Computed values

r2SCAN+rVV10 predicts that La6CoSn2 (P-62m) (-0.75% biaxial strain parallel to (0001)) has a D(E) averaged from about 0.2 eV below to about 0.2 eV above EF of 1.240 states/eV per atom, a strain energy of 0.917 meV atom⁻¹ and a half-trace of the in-plane stress tensor (compression negative) of -0.609 GPa.
PBEsol gives YAu2Zn5 (Immm) (+0.75% biaxial strain parallel to (001)) a D(E) averaged from about 0.2 eV below to about 0.2 eV above EF of 0.360 states/eV per atom, a strain energy of 0.583 meV atom⁻¹ and a half-trace of the in-plane stress tensor (compression negative) of 0.813 GPa.
mBEEF predicts that V5Ge (Cmmm) has a D(E) averaged from about 0.2 eV below to about 0.2 eV above EF of 0.871 states/eV per atom.
r2SCAN+SOC predicts that In3Ag2Co2Sb3 (P3m1) (at 4 GPa) has a D(E) averaged from about 0.2 eV below to about 0.2 eV above EF of 0.468 states/eV per atom.